Ba24HfMo7O48 [P1] by DFT (r2SCAN) => volume per atom 16.3 Å³ per atom
HfAl₄C₄ [#164], H in dilute solid solution by DFT (r2SCAN) => heat of solution of hydrogen on the carbon sublattice 0.66 eV, solution energy of H on the C site at saturation 0.99 eV, volume change per H atom substituting for C 1.4 Å^3
CdIn₂F₄ [#139] by hybrid DFT (HSE06) => calculated E_gap 1.16 eV
Sb₂O₂Te [#139] by r2SCAN+rVV10 => magnetic moment per atom 0.00 μ_B/atom